With r2SCAN+U, we obtain for orthorhombic MnSeO$_{3}$·H$_{2}$O [Ama2, No. 40] a net moment of 0.00 μB per atom.
Calculations on orthorhombic CaLiO$_{4}$V [Ima2, No. 46] with r2SCAN meta-GGA yield a net moment of 0.00 μB per atom.
Calculations on orthorhombic Ca$_{6}$Cd$_{2}$Ni [Immm, No. 71] with r2SCAN meta-GGA yield a net moment of 0.01 μB per atom.
With HSE06 hybrid DFT, we obtain for tetragonal AgCsH$_{2}$ [I$\bar{4}$2d, No. 122] a net moment of 0.00 μB per atom.
Calculations on CsCuCl2 [I4/mcm] with r2SCAN meta-GGA yield a net moment of 0.00 μB per atom.
Calculations on rhombohedral ordered Ga$_{0.5}$Al$_{0.5}$BO$_{3}$ [R$\bar{3}$, No. 148] with DFT (PBE) yield a net moment of 0.00 μB per atom.
Calculations on tetragonal GeMgRu [P4/nmm, No. 129] with DFT (PBE) yield a net moment of 0.00 μB per atom.
Calculations on tetragonal BeTe$_{2}$ [P$\bar{4}$2$_{1}$m, No. 113] with rev-vdW-DF2 yield a net moment of 0.00 μB per atom.
With r2SCAN+rVV10, we obtain for tetragonal EuPbTe$_{2}$ [P4/mmm, No. 123] a net moment of 0.00 μB per atom.
With r2SCAN+rVV10, we obtain for PdSb2F12 [R-3] (remark: the magnetic order is undecided) a net moment of 0.00 μB per atom.
With r2SCAN+rVV10, we obtain for BaNiS2 [Cmcm] a net moment of 0.00 μB per atom.
Calculations on orthorhombic HfIr$_{7}$ReSc [Amm2, No. 38] with r2SCAN meta-GGA yield a net moment of 0.00 μB per atom.
With r2SCAN meta-GGA, we obtain for orthorhombic BHfNi [Pnma, No. 62] a net moment of 0.00 μB per atom.
Calculations on monoclinic BHgKO$_{3}$ [C2/c, No. 15] with DFT (PBEsol) yield a net moment of 0.00 μB per atom.
With r2SCAN+rVV10, we obtain for tetragonal TaTc$_{2}$Ti$_{2}$ [I4mm, No. 107] a net moment of 0.00 μB per atom.
With r2SCAN meta-GGA, we obtain for orthorhombic GaIr$_{2}$Pa [Pmma, No. 51] a net moment of 0.00 μB per atom.
With r2SCAN+U, we obtain for monoclinic KMn$_{2}$O$_{4}$ [P2$_{1}$, No. 4] a net moment of 0.00 μB per atom.
Calculations on monoclinic FeNiS$_{4}$Sn [P2/m, No. 10] with r2SCAN meta-GGA yield a net moment of 0.00 μB per atom.
With r2SCAN+U, we obtain for orthorhombic Ba$_{2}$MoO$_{4}$ [Immm, No. 71] a net moment of 0.00 μB per atom.
With r2SCAN meta-GGA, we obtain for rhombohedral Co$_{3}$Pt [R$\bar{3}$m, No. 166] a net moment of 1.51 μB per atom.
Calculations on trigonal Ge$_{2}$SrZn$_{2}$ [P$\bar{3}$m1, No. 164] with r2SCAN meta-GGA yield a net moment of 0.00 μB per atom.
With r2SCAN meta-GGA, we obtain for LaRhPH [I41md] a net moment of 0.00 μB per atom.
With r2SCAN meta-GGA, we obtain for orthorhombic AgPd$_{2}$Sn$_{6}$ [Immm, No. 71] a net moment of 0.00 μB per atom.
Calculations on Tl2PbBr4 [I-42d] with DFT (PBEsol) yield a net moment of 0.00 μB per atom.
Calculations on orthorhombic BRh$_{3}$ [Cmcm, No. 63] with r2SCAN meta-GGA yield a net moment of 0.31 μB per atom.
Calculations on orthorhombic F$_{4}$Ni [Cmce, No. 64] with r2SCAN meta-GGA (remark: the magnetic order is undecided) yield a net moment of 0.00 μB per atom.
Calculations on Mn5(SO4)6 [P-1] with r2SCAN meta-GGA yield a net moment of 0.00 μB per atom.
With r2SCAN+rVV10, we obtain for TaS8 [P1] a net moment of 0.00 μB per atom.
With r2SCAN+rVV10, we obtain for monoclinic Au$_{2}$Cl$_{4}$Pd [C2/m, No. 12] a net moment of 0.00 μB per atom.
Calculations on rhombohedral Cl$_{6}$ScY [R3, No. 146] with r2SCAN+rVV10 yield a net moment of 0.00 μB per atom.
Calculations on tetragonal CuFeMn [P4/nmm, No. 129] with r2SCAN meta-GGA yield a net moment of 2.16 μB per atom.
With r2SCAN meta-GGA, we obtain for orthorhombic AuPd$_{2}$Sc [Pmmn, No. 59] a net moment of 0.00 μB per atom.